Calculated properties

formula, symmetry, system, theory, remark, result
pyrochlore Ti2Lu2O7, -, -, r²SCAN, -, volume 11 Å³/atom
Ga2In2SbN5, R3m, -, r²SCAN, -, calculated band gap 0.0 eV
SnAlO3, P-31m, -, DD-PBE0+SOC, -, calculated smallest direct gap 4.299 eV
TaLaPbSrO6, Cm, -, PBEsol, doubtful, hole mass (harmonic mean over directions) 2.114 m_e
Cs2AgRhF6, Fm-3m, on the lattice of Cs2KRhF6, PBE0, -, calculated band gap 4.2 eV
PtSnTiHfSe8, P2/m, -, r2SCAN+D3(BJ), -, mean distance from Hf to its 6 nearest neighbours 2.671 Å; mean distance from Ti to its 6 nearest neighbours 2.578 Å
BaLaCoSe4, I4mm, -, HSE06, -, density of states within about 0.2 eV of the Fermi level 0.088 states/eV per atom
In3N2, C2/m, -, LDA, -, volume 15 Å³/atom